{"compound": "wurtzite ZnO", "space_group": "P63mc", "system": "vanadium atom occupying a Zn lattice site, charge state +1, 2 unpaired electrons, free-carrier scattering neglected, defect concentration 1 × 10²⁰ cm⁻³", "method": "HSE06 (partly with r²SCAN force constants) + T-matrix and Boltzmann transport", "remark": "the same calculation in r2SCAN missed its lab check on dopants that give free carriers; the defect's scattering is probably a little low; leaves out scattering by the defect's spin or reorientation; the longest shear waves are probably too slow", "mean phonon-defect scattering rate at 0.5 THz (force-constant perturbation only) [ns⁻¹]": 0.0090, "mean phonon-defect scattering rate at 1 THz (force-constant perturbation only) [ns⁻¹]": 0.096}
{"compound": "alpha-AlF3", "space_group": "R-3c", "system": "Nb atom occupying an Al lattice site (Nb_Al)", "method": "r²SCAN with HSE06 band edges", "remark": "less sure for a partly filled d or f shell; the host's gap may be too narrow", "(0/+) level relative to the valence band maximum [eV]": 6.04, "(0/+) level's depth below the conduction band minimum [eV]": 4.48, "(-/0) level relative to the valence band maximum [eV]": 8.72, "(-/0) level's depth below the conduction band minimum [eV]": 1.79}
{"compound": "amorphous indium zinc oxide with an atomic In:Zn ratio of 1:3", "system": "Zn atom (bonded to 4 O; 2.92 Å from the defect) at interstitial H (charge -1; as a hydroxyl; nearest metals Zn at 2.5 Å, Zn at 2.6 Å, Zn at 2.7 Å, Zn at 2.7 Å and In at 2.9 Å)", "method": "r2SCAN", "remark": "such values missed their lab check; a learned potential made the glass; it may ionize in a larger cell; metals trap two of the electrons, and in HSE06 such forms are almost never as stable as charge +1; includes a lasting rearrangement of the glass; the sign means little, as η is near 1", "QCC C_Q for Zn-67 [MHz]": 22.5, "quadrupolar asymmetry parameter ηQ": 0.95}
{"compound": "antipolar orthorhombic (Pbca) ZrO2 co-doped with 3.12 cat.% Ge and 3.12 cat.% Ti", "system": "unstressed, disorder represented by a single Zr30GeTiO64 quasirandom cell", "method": "r2SCAN", "remark": "not checked against measurements", "ΔE relative to the polar Pca2_1 phase [meV per formula unit]": 8.0}
{"compound": "wurtzite AlN", "system": "Os atom occupying an Al lattice site (Os_Al), charge -2, spin 3/2, about C3v symmetry, nucleus: Al with 4 N at 1.83 to 1.91 Å, 3.36 Å from the atom with the most spin, mean of 3 alike", "method": "PBEsol on HSE06 geometries", "aluminum-27 nuclear quadrupole coupling eQV_zz/h [MHz]": -4.51, "Voronoi spin population of the atom [electrons]": 0.014}
{"compound": "W on Si's site near the interface of pseudomorphic Si0.75Ge0.25 on Si(001)", "system": "2.1 Å into the Si0.75Ge0.25 from interface 1, site bonded to 4 Si", "method": "HISS", "remark": "one site in one model; shallow levels aren't counted", "thermodynamically stable charge state for EF at the Si0.75Ge0.25 valence band maximum [e]": 0.00, "charge state with the lowest formation energy for EF at the CBM of Si0.75Ge0.25 [e]": -1}
{"compound": "reaction Rh(cod)(Cp)* → Rh(cod)* + (Cp)* on Rh(211) precovered with 7.3 CO per nm²", "system": "1.78 nm² cell, cod: 1,5-cyclooctadiene", "method": "rev-vdW-DF2", "remark": "this method missed its lab check on clean surfaces' barriers; an adsorbate's ring lies on the surface, and has nearly left its metal", "energy barrier for the surface reaction from the adsorbed initial state [eV]": 0.15}
{"compound": "wurtzite GaN", "system": "P–N defect pair (P_N–N_i), charge 0, Cs symmetry, local vibrational mode: the 3rd highest of 4, shared by the defect's N and P, in a phonon gap", "method": "r2SCAN", "mode kinetic energy fraction on the defect N": 0.47, "mode kinetic energy fraction on the defect P": 0.12, "mode KE fraction on one Ga at 1.90 Å from defect N (higher of 2 values)": 0.11, "kinetic energy fraction of the mode localized on the smaller contributor of the 2 Ga neighbors at 1.90 Å from the defect N": 0.11, "fraction of the mode's kinetic energy on a Ga atom 2.16 Å from the defect's P atom": 0.07, "fraction of the mode's kinetic energy on a Ga atom 2.17 Å from the defect's P atom": 0.02}